Calculated properties

## lutetium niobium vanadium oxide Lu$_{2}$NbVO$_{8}$ [C2]
PBEsol results
energy of mixing from LuNbO4 and LuVO4 in the C2/c structure: 8.114 meV/atom